DFT results

DFT (r2SCAN) gives Mn diffusion via vacancies in Mo<sub>3</sub>Al [Pm-3n, #223] (Mo-site substitutional–vacancy pair, vacancy also on the Mo site) a Bader charge on Mn at the saddle point of -0.04 e, a magnetic moment of Mn at the transition state of 2.93 μB, a V<sub>rel</sub> (saddle point) of -2.2 Å3, a d<sub>min</sub>(Mn-Mo) at the TS of 2.45 angstrom and a d<sub>min</sub>(Mn-Al) at the TS of 2.62 angstrom. DFT (r2SCAN) predicts that Mn on the N site in niobium(III) nitride (NbN) [P-6m2, #187] has a Bader charge on Mn of -0.59 e, a local magnetic moment on Mn of 0 μB, a relaxation volume of 10.0 Å3, a shortest Mn-N interatomic distance of 2.10 angstrom and a shortest Mn-Nb interatomic distance of 2.24 angstrom. r2SCAN on r2SCAN+rVV10 geometries predicts that a Mn atom (in C5H5Mn; bonded to 5 C, and to Si of the surface) of the adsorbed product of the step Si-H* + MnCp2 → Si-Mn(C5H5)* + CpH on Si(100)-(2×1), with one H on each dimer atom (coverage 0.85 per nm²) (remark: the product may have lower forms) has a Mn Bader charge (ground state) of 0.96 e and an on-site spin magnetic moment μ<sub>s</sub> of Mn (ground state, no core hole) of 4.14 μB. DFT (r2SCAN) gives Mn on the Pt site in platinum dialuminide (PtAl<sub>2</sub>) [Fm-3m, #225] a Bader charge on Mn of -2.27 e, a local magnetic moment on Mn of 3.11 μB, a relaxation volume of 1.2 Å3 and a shortest Mn-Al interatomic distance of 2.56 angstrom. DFT (r2SCAN) predicts that Mn on Si's site in Mo3Si [Pm-3n] has a Bader charge on Mn of 0.19 e, a local magnetic moment on Mn of 3.28 μB, a relaxation volume of 2.3 Å3 and a shortest Mn-Mo interatomic distance of 2.75 angstrom. DFT (r2SCAN) predicts that Mn on the B site in tantalum diboride (TaB<sub>2</sub>) [P6/mmm, #191] has a Bader charge on Mn of -0.50 e, a local magnetic moment on Mn of 0 μB, a relaxation volume of 8.6 Å3 and a shortest Mn-B interatomic distance of 1.90 angstrom. DFT (r2SCAN) gives Mn migration by the interstitial mechanism in NbSi2 [P6222] a net atomic charge of Mn from Bader analysis, lowest-energy state of -1.02 e, a μ(Mn) in the lowest-energy state of 0.84 μB, a ground-state relaxation volume of 14.6 Å3, a shortest Mn-Si distance in the lowest-energy state of 2.14 angstrom and a shortest Mn-Nb distance in the lowest-energy state of 2.67 angstrom. DFT (r2SCAN) predicts that an extra Mn atom in OSG (SiCOH) in which one quarter of the bridges are CH<sub>2</sub> (in the +2 charge state, mean over the most stable site of each cell) (remark: the glass is a bond-switching model) has a Bader charge of Mn of 1.55 e and a net spin magnetization of 5 μB. DFT (r2SCAN) predicts that an added Mn atom in a-SiN:H (H content 20 at.%) (in the +3 charge state, mean over the most stable site of each cell) (remark: the glass is a bond-switching model; the guest binds to a flaw of the glass in some cells) has a Bader charge of Mn of 1.54 e and a net spin magnetization of 4 μB.